Simulation summary

We ran DFT-r2SCAN on hexagonal Fe3Ru2Si3 [P6_3/mcm, no. 193] and found that its maximum local moment m_max is 2.50 μB, its magnetisation μ0M is 0.00 T, its abs(P(EF)) is 0.00 % and its lowest energy among non-FM spin configurations, referenced to FM is -35.4 meV per magnetic atom.
When monoclinic MnFe3Ga [P2_1/m, no. 11] is calculated with DFT-r2SCAN, the maximum local moment m_max is 3.38 μB, the magnetisation μ0M is 2.05 T, the abs(P(EF)) is 28 % and the lowest energy among non-FM spin configurations, referenced to FM is 71 meV per magnetic atom.
When orthorhombic Re3Co [Pmmn, no. 59] is calculated with DFT-r2SCAN (remark: the magnetic order is undecided), the maximum local moment m_max is 0.70 μB, the magnetisation μ0M is 0.11 T, the abs(P(EF)) is 31 % and the lowest energy among non-FM spin configurations, referenced to FM is 0.0 meV per magnetic atom.
When trigonal Ba5W4O15 [P-3m1, no. 164] is calculated with r2SCAN+rVV10 (remark: the magnetic order is undecided), the maximum local moment m_max is 0.05 μB, the magnetisation μ0M is 0.01 T, the abs(P(EF)) is 0.00 % and the lowest energy among non-FM spin configurations, referenced to FM is 0.0 meV per magnetic atom.
When rhombohedral Y6Sc13Pt45 [R3m, no. 160] is calculated with DFT-r2SCAN (remark: the magnetic order is undecided), the maximum local moment m_max is 0.09 μB, the magnetisation μ0M is 0.01 T and the abs(P(EF)) is 4 %.
When orthorhombic Co2Ni2N [Pmma, no. 51] is calculated with DFT-r2SCAN (remark: the magnetic order is undecided), the maximum local moment m_max is 2.14 μB, the magnetisation μ0M is 0.00 T, the abs(P(EF)) is 0.00 % and the lowest energy among non-FM spin configurations, referenced to FM is -3 meV per magnetic atom.
We ran DFT-r2SCAN on orthorhombic Zr12Sn3TcO32 [Fmm2, no. 42] (remark: the magnetic order is undecided) and found that its maximum local moment m_max is 1.71 μB, its magnetisation μ0M is 0.06 T and its lowest energy among non-FM spin configurations, referenced to FM is 0.0 meV per magnetic atom.
When orthorhombic Ti4VC2N3 [Immm, no. 71] is calculated with DFT-r2SCAN, the maximum local moment m_max is 0.72 μB, the magnetisation μ0M is 0.00 T, the abs(P(EF)) is 0.00 % and the lowest energy among non-FM spin configurations, referenced to FM is -33 meV per magnetic atom.